Calculated properties

We ran DFT (r2SCAN) on Hf4AlN2 [Cmcm] and found that its interband ε2 at 3 eV is 14 and its interband ε2 at 5 eV is 7.7.

When ordered PdIn₀.₂₅Al₀.₇₅ [R3̄m] is calculated with DFT (r2SCAN), the interband ε2 at 0.5 eV is 19, the interband ε2 at 0.75 eV is 7.4, the interband ε2 at 1 eV is 4.9, the interband ε2 at 1.25 eV is 3.0, the interband ε2 at 1.5 eV is 1.9 and the interband ε2 at 2 eV is 1.1.

We ran DFT (r2SCAN) on ZnPd₂Sc [I4/mmm] and found that its interband ε2 at 0.5 eV is 17, its interband ε2 at 0.75 eV is 21, its interband ε2 at 1 eV is 31, its interband ε2 at 1.25 eV is 32, its interband ε2 at 1.5 eV is 21 and its interband ε2 at 2 eV is 17.

When TiNiTe₂ [Pmna] is calculated with r2SCAN+rVV10, the interband ε2 at 3 eV is 13 and the interband ε2 at 5 eV is 7.6.

When AlIrRuY₂ [Imm2] is calculated with DFT (r2SCAN), the interband ε2 at 3 eV is 17 and the interband ε2 at 5 eV is 7.0.

When Tl₂SbSe₃ [C2/m] is calculated with r2SCAN+rVV10, the interband ε2 at 3 eV is 24 and the interband ε2 at 5 eV is 4.9.

We ran DFT (r2SCAN) on Sr3PtAu2 [Cmmm] and found that its interband ε2 at 0.5 eV is 13, its interband ε2 at 0.75 eV is 5.2, its interband ε2 at 1 eV is 3.8, its interband ε2 at 1.25 eV is 3.2, its interband ε2 at 1.5 eV is 3.4 and its interband ε2 at 2 eV is 12.

We ran DFT (r2SCAN) on CdHf₂ [I4/mmm] and found that its interband ε2 at 3 eV is 19 and its interband ε2 at 5 eV is 7.3.

When Sr3Mg3Zn8 [Immm] is calculated with DFT (r2SCAN), the interband ε2 at 3 eV is 8.6 and the interband ε2 at 5 eV is 3.2.

We ran DFT (r2SCAN) on tricopper arsenide (Cu₃As) [Pmmn] and found that its interband ε2 at 3 eV is 15 and its interband ε2 at 5 eV is 7.7.

When Sn₃RhNi₂Sc₃ [P6̄2m] is calculated with DFT (r2SCAN), the interband ε2 at 3 eV is 15 and the interband ε2 at 5 eV is 8.3.

We ran DFT (r2SCAN) on Hf3SnCN [P-3m1] and found that its interband ε2 at 0.5 eV is 49, its interband ε2 at 0.75 eV is 50, its interband ε2 at 1 eV is 39, its interband ε2 at 1.25 eV is 31, its interband ε2 at 1.5 eV is 25 and its interband ε2 at 2 eV is 24.